Cu4Al (space group R-3m), +5.4% shear strain between [0001] and [11-20] by LAK => D(E) averaged from about 0.2 eV below to about 0.2 eV above EF 0.303 states/eV per atom
Kr (space group Im-3m) by rVV10 (remark: doubtful: two programs disagree under rVV10) => atomic volume 43 Å³ per atom
Mn2RuSn (space group F-43m), spins up-down-up-down by r2SCAN (remark: doubtful) => energy relative to the ferromagnetically initialized state 10.76 meV per Mn atom
Ru8Ag (space group I4/mmm) by PBEsol => formation energy per atom 0.6 eV per atom